Ba2LaNbO6 (#12)
functional: r²SCANh
energy of formation: -3.31 eV/atom

Pb3La2Sn3S12 (Pmc21)
functional: r²SCAN+rVV10
energy of formation: -1.08 eV/atom

Li4W3O8 (R3m)
functional: DFT (PBEsol)
energy of formation: -2.11 eV/atom

CoTi4N3 (#194)
functional: r2SCAN meta-GGA
energy of formation: -1.47 eV/atom

(SF3)(BF4) (#82)
functional: HSE06+D3
energy of formation: -2.29 eV/atom
measured: (SF3)(BF4) (phase not stated): formation enthalpy -2.332 eV/atom (298 K)

Mg6PN3 (#206)
functional: r2SCAN meta-GGA
energy of formation: -0.76 eV/atom

TlSbTe2 (R-3m)
functional: r²SCAN+rVV10
energy of formation: -0.24 eV/atom

Lu3CuO6 (#2)
functional: r²SCAN+U
energy of formation: -3.10 eV/atom

MgZn2-type ScTc2
functional: r2SCAN meta-GGA
energy of formation: -0.33 eV/atom

SmPd5Au4 (#65)
functional: r2SCAN meta-GGA
energy of formation: -0.38 eV/atom

MgMnSi (Pnma)
functional: r2SCAN meta-GGA
energy of formation: -0.22 eV/atom

Ta2Nb4InSn (#47)
functional: DFT (PBEsol)
energy of formation: -0.07 eV/atom

Tb4FeCr3O12 (#14)
functional: r²SCAN+rVV10
energy of formation: -3.20 eV/atom

GeSbSe2F (C2/m)
functional: HSE06+D3
energy of formation: -0.74 eV/atom

Na4Al2TaNbO10 (#6)
functional: PBE0
energy of formation: -2.66 eV/atom

HgBe4TeSe3 (R3m)
functional: r2SCAN meta-GGA
energy of formation: -0.67 eV/atom

Y4BiSe3 (Pm-3m)
functional: r²SCAN+rVV10
energy of formation: -1.76 eV/atom

Be4GeTe5 (#156)
functional: r²SCAN+rVV10
energy of formation: -0.34 eV/atom

Mg4NbRh5 (#83)
functional: r2SCAN meta-GGA
energy of formation: -0.60 eV/atom

Cs2NaSn3Sb3 (#156)
functional: r²SCAN+rVV10
energy of formation: -0.40 eV/atom

Cu2In9O2N6 (#119)
functional: r2SCAN meta-GGA
energy of formation: -0.25 eV/atom

KGa(CN2)2 (#140)
functional: r2SCAN meta-GGA
energy of formation: -0.30 eV/atom

HfAlCN (P3m1)
functional: r2SCAN meta-GGA
energy of formation: -1.12 eV/atom

MoGeSi (#129)
functional: r2SCAN meta-GGA
energy of formation: -0.31 eV/atom